{"formula": "In-Ga-O in the amorphous phase (In:Ga at. ratio 1:1)", "case": "12 O atoms (those within 4 Å of the defect) at an O vacancy (charge 0; the missing O was bonded to 1 In and 2 Ga; nearest metals In at 1.5 Å, Ga at 1.8 Å, Ga at 2.5 Å, Ga at 3.0 Å and Ga at 3.6 Å)", "xc": "r²SCAN", "remark": "not checked against measurements; a learned potential made the glass", "average initial-state O 1s core-level binding energy shift relative to the same atoms in the defect-free structure [eV]": 0.15}
{"formula": "amorphous phase of In-Ga-Zn-O with 2:1:3 cation stoichiometry", "case": "90 O atoms, pristine, quenched model 5", "xc": "r²SCAN", "remark": "not checked against measurements; a learned potential made the glass", "average initial-state O 1s binding energy shift of the 3 atoms bonded to 2 Ga and 1 Zn, relative to the average over all O atoms [eV]": 0.07, "average initial-state O 1s binding energy shift of the 9 atoms bonded to 1 Ga and 3 Zn, relative to the average over all O atoms [eV]": 0.29, "average initial-state O 1s binding energy shift of the 4 atoms bonded to 2 In and 1 Ga, relative to the average over all O atoms [eV]": -0.21, "mean initial-state ΔE_B(O 1s) of the 8 atoms bonded to 2 In, 1 Ga and 1 Zn (vs. mean of all O) [eV]": 0.31, "average initial-state O 1s binding energy shift of the 3 atoms bonded to 2 In and 1 Zn, relative to the average over all O atoms [eV]": -0.28, "average initial-state O 1s binding energy shift of the 12 atoms bonded to 2 In and 2 Zn, relative to the average over all O atoms [eV]": -0.09}
{"formula": "amorphous phase of In-Ga-Zn-O with 3:2:1 cation stoichiometry", "case": "15 O atoms (those within 4 Å of the defect) at an O vacancy holding one H (charge +1; as H on metal; the missing O was bonded to 1 In, 2 Ga and 1 Zn; nearest metals Ga at 1.9 Å, In at 2.4 Å, Zn at 2.5 Å, Ga at 2.6 Å and Ga at 3.5 Å)", "xc": "r²SCAN", "remark": "not checked against measurements; a learned potential made the glass; without the cell's charged background, about 0.2 eV higher per unit of positive charge", "average initial-state O 1s core-level binding energy shift relative to the same atoms in the defect-free structure [eV]": 0.15}
{"formula": "amorphous Ga-Zn oxide (Ga:Zn = 2:1)", "case": "13 O atoms (those within 4 Å of the defect) at an O vacancy holding one H (charge +1; as H on metal; the missing O was bonded to 2 Ga and 1 Zn; nearest metals Ga at 1.7 Å, Zn at 3.0 Å, Ga at 3.0 Å, Ga at 3.2 Å and Ga at 3.5 Å)", "xc": "r²SCAN", "remark": "not checked against measurements; a learned potential made the glass; includes a lasting rearrangement of the glass; without the cell's charged background, about 0.2 eV higher per unit of positive charge", "average initial-state O 1s core-level binding energy shift relative to the same atoms in the defect-free structure [eV]": 0.20}
{"formula": "Ga-Zn-O in the amorphous phase (Ga:Zn at. ratio 5:1)", "case": "10 O atoms (those within 4 Å of the defect) at an O vacancy (charge 0; the missing O was bonded to 2 Ga and 1 Zn; nearest metals Ga at 1.4 Å, Ga at 1.6 Å, Zn at 2.3 Å, Ga at 2.8 Å and Ga at 3.2 Å)", "xc": "r²SCAN", "remark": "not checked against measurements; a learned potential made the glass", "average initial-state O 1s core-level binding energy shift relative to the same atoms in the defect-free structure [eV]": 0.04}
{"formula": "amorphous In-Zn oxide (In:Zn = 1:5)", "case": "9 O atoms (those within 4 Å of the defect) at interstitial H (charge -1; as H on metal; nearest metals Zn at 1.6 Å, Zn at 1.9 Å, Zn at 2.1 Å, Zn at 3.0 Å and Zn at 3.1 Å)", "xc": "r²SCAN", "remark": "not checked against measurements; a learned potential made the glass; usually not the lowest form at this charge; without the cell's charged background, about 0.2 eV higher per unit of positive charge", "average initial-state O 1s core-level binding energy shift relative to the same atoms in the defect-free structure [eV]": -0.18}
{"formula": "In-Zn-O in the amorphous phase (In:Zn at. ratio 2:1)", "case": "19 O atoms (those within 4 Å of the defect) at an O vacancy with one H 3.7 Å away (charge -1; as H on metal; the missing O was bonded to 1 In and 2 Zn; the metals nearest to the vacant site are Zn at 1.7 Å, In at 1.8 Å, Zn at 1.8 Å, Zn at 3.0 Å and In at 3.4 Å)", "xc": "r²SCAN", "remark": "not checked against measurements; a learned potential made the glass; it may ionize in a larger cell; metals trap two of the electrons, and in HSE06 such forms are almost never as stable as charge +1; without the cell's charged background, about 0.2 eV higher per unit of positive charge", "average initial-state O 1s core-level binding energy shift relative to the same atoms in the defect-free structure [eV]": -0.01}
{"formula": "In-Ga-O in the amorphous phase (In:Ga at. ratio 1:5)", "case": "108 O atoms, pristine, quenched model 7", "xc": "r²SCAN", "remark": "not checked against measurements; a learned potential made the glass", "O 1s XPS binding energy shift from the all-O average (initial-state approximation, mean of the 55 sites coordinated to 3 Ga) [eV]": -0.03, "O 1s XPS binding energy shift from the all-O average (initial-state approximation, mean of the 4 sites coordinated to 4 Ga) [eV]": 0.09, "average initial-state O 1s binding energy shift of the 6 atoms bonded to 2 In and 1 Ga, relative to the average over all O atoms [eV]": -0.27, "average initial-state O 1s binding energy shift of the 5 atoms bonded to 2 In and 2 Ga, relative to the average over all O atoms [eV]": 0.10, "average initial-state O 1s binding energy shift of the 28 atoms bonded to 1 In and 2 Ga, relative to the average over all O atoms [eV]": -0.03, "average initial-state O 1s binding energy shift of the 8 atoms bonded to 1 In and 3 Ga, relative to the average over all O atoms [eV]": 0.27}
{"formula": "In-Ga-O in the amorphous phase (In:Ga at. ratio 3:1)", "case": "12 O atoms (those within 4 Å of the defect) at an O vacancy (charge +2; the missing O was bonded to 2 In and 2 Ga; nearest metals Ga at 2.3 Å, In at 2.3 Å, Ga at 2.4 Å, In at 2.6 Å and Ga at 3.4 Å)", "xc": "r²SCAN", "remark": "not checked against measurements; a learned potential made the glass; includes a lasting rearrangement of the glass; without the cell's charged background, about 0.2 eV higher per unit of positive charge", "average initial-state O 1s core-level binding energy shift relative to the same atoms in the defect-free structure [eV]": 0.35}
{"formula": "In-Ga-O in the amorphous phase (In:Ga at. ratio 2:1)", "case": "14 O atoms (those within 4 Å of the defect) at an O vacancy holding one H (charge -1; as H on metal; the missing O was bonded to 2 In and 2 Ga; nearest metals In at 1.9 Å, Ga at 2.1 Å, In at 2.2 Å, Ga at 2.3 Å and Ga at 3.4 Å)", "xc": "r²SCAN", "remark": "not checked against measurements; a learned potential made the glass; it may ionize in a larger cell; metals trap two of the electrons, and in HSE06 such forms are almost never as stable as charge +1; includes a lasting rearrangement of the glass; without the cell's charged background, about 0.2 eV higher per unit of positive charge", "average initial-state O 1s core-level binding energy shift relative to the same atoms in the defect-free structure [eV]": -0.03}
{"formula": "amorphous Ga-Zn oxide (Ga:Zn = 1:1)", "case": "90 O atoms, defect-free, quenched sample 8", "xc": "r²SCAN", "remark": "not checked against measurements; a learned potential made the glass", "average initial-state O 1s binding energy shift of the 33 atoms bonded to 2 Ga and 1 Zn, relative to the average over all O atoms [eV]": 0.02, "average initial-state O 1s binding energy shift of the 12 atoms bonded to 2 Ga and 2 Zn, relative to the average over all O atoms [eV]": 0.09, "O 1s XPS binding energy shift from the all-O average (initial-state approximation, mean of the 7 sites coordinated to 3 Ga) [eV]": 0.36, "average initial-state O 1s binding energy shift of the 12 atoms bonded to 1 Ga and 2 Zn, relative to the average over all O atoms [eV]": -0.43, "average initial-state O 1s binding energy shift of the 19 atoms bonded to 1 Ga and 3 Zn, relative to the average over all O atoms [eV]": 0.14}
{"formula": "amorphous InGaZnO4 capped with amorphous HfO2", "case": "model's 45 O atoms bonded to three Hf in the amorphous HfO2 in a stack", "xc": "PBEsol on HSE06 geometries", "remark": "atoms' shifts narrowly missed their lab check; one small model of the interface", "mean initial-state O 1s BE shift vs. the mean line inside the a-HfO2 [eV]": 0.02, "lowest value of the initial-state O 1s core-level shift (CLS) with the mean line inside the a-HfO2 layer taken as zero [eV]": -0.54, "maximum initial-state O 1s XPS chemical shift, measured from the mean peak position inside the amorphous HfO2 [eV]": 0.56}